First-principles data

Within transition-state theory on HSE06-D3(BJ)//r2SCAN+rVV10 with a ωB97M-V cluster correction, the reaction O-Al(iBu)2* + NH3 → O-Al(iBu)(NH2)* + isobutane (co-reactant's ligand exchange; following O-H* + Al(iBu)3 → O-Al(iBu)2* + isobutane; the grafted Al is bonded to one O and one OH of the surface) on α-cristobalite SiO₂(101) with a single-silanol surface concentration of 4.9 × 10¹⁴ cm⁻² (simulation cell of area 1.63 nm²) (remark: r2SCAN+rVV10 missed its lab check on barriers; a barrierless path may exist) is found to have a common logarithm of the reaction rate in s⁻¹ per open site under 1 Torr of reactant gas at 300 °C of 2.8, a common logarithm of the reaction rate in s⁻¹ per open site under 1 Torr of reactant gas at 400 °C of 2.7, a log10 of the rate constant (s⁻¹) for reaction from the adsorbed state at 100 °C of -0.4, a log10 of the rate constant (s⁻¹) for reaction from the adsorbed state at 200 °C of 2.3, a log10 of the rate constant (s⁻¹) for reaction from the adsorbed state at 300 °C of 4.1 and a log10 of the rate constant (s⁻¹) for reaction from the adsorbed state at 400 °C of 5.4.